Simulation summary

We ran PET-OMAD-S (machine-learned potential) on Pb2Ge7Si (space group Imm2) and found that its bulk elastic modulus is 53 GPa.

We ran PBEsol on PtGaSi (space group F-43m) and found that its bulk elastic modulus is 148 GPa.

We ran PBEsol on Rb2CuBr3Cl (space group Amm2) (remark: not the ground state) and found that its bulk elastic modulus is 10 GPa.

We ran PBEsol on CsO4I (space group F-43m, #216) and found that its bulk elastic modulus is 10 GPa.

When cubic perovskite BaNbO3 (under 15 GPa pressure) is calculated with PBEsol, the bulk elastic modulus is 253 GPa.

We ran PBEsol on the magnesium gallium tin nitride MgGa2SnN4 (space group Pmm2, #25) and found that its bulk elastic modulus is 150 GPa.

We ran PET-OMat-S (machine-learned potential) on the Pd-Cu compound PdCu7 (space group Fm-3m, #225) and found that its bulk elastic modulus is 141 GPa.

We ran PET-OMat-S (machine-learned potential) on CsRbLi2Cl4 (space group Amm2) and found that its bulk elastic modulus is 17 GPa.

When TiMo2 (space group Cmcm) is calculated with SevenNet-0 (machine-learned potential), the bulk elastic modulus is 197 GPa.

When PdPt2TeS5 (space group Cm, #8) is calculated with rVV10, the bulk elastic modulus is 44 GPa.

When TiMo3S5Te3 (space group P3m1, #156) is calculated with rVV10, the bulk elastic modulus is 48 GPa.

When VRuRhPt (space group Pmmm) is calculated with PET-OMAD-S (machine-learned potential), the bulk elastic modulus is 276 GPa.